1. monoclinic HfO2, Al_Hf–Ta_Hf pair, charge -1, spin 1/2, about C1 symmetry, nucleus: Hf with 7 O at 2.03 to 2.25 Å, 3.38 Å from the atom with the most spin: PBEsol on HSE06 geometries (remark: hardly checked against measurements for such a metal; the isotropic part lacks core polarization) isotropic ¹⁷⁷Hf hyperfine coupling a 24.7 MHz, axial ¹⁷⁷Hf hyperfine coupling b (A∥ = a + 2b) -0.54 MHz